DFT results

With r2SCAN+rVV10, we obtain for a surface O atom (bonded to Si, and to Ge of the adsorbate; 0.7 Å below the adsorbate-free surface's top heavy atom; one of 2 alike) beside the adsorbed product of the step O-H* + O-GeF3* → (O)2GeF2* + HF (earlier: GeF4 binds at O-H and loses F as HF) on amorphous SiO2 bearing 4.1 OH groups per square nanometer (0.69 nm⁻² coverage) (remark: one small patch, and a learned potential made the glass; the surface is metastable, as it has a lower form; the product may have lower forms) an O–Si bond length of 1.62 Å and an O–Ge(ads) bond length of 1.70 Å.